Q: What does r2SCAN give for a Ga atom (bonded to 5 O; to 4 O without the defect; 2.32 Å from the defect) at interstitial H (charge +1; as a hydroxyl; nearest metals Ga at 2.3 Å, Ga at 2.3 Å, Ga at 2.5 Å, Ga at 3.3 Å and Ga at 3.3 Å) in amorphous Ga-Zn-O with Ga:Zn = 5:1 (remark: such values missed their lab check; a learned potential made the glass)?
A: The C_Q(⁷¹Ga) is 15.8 MHz and the quadrupole asymmetry parameter η is 0.82.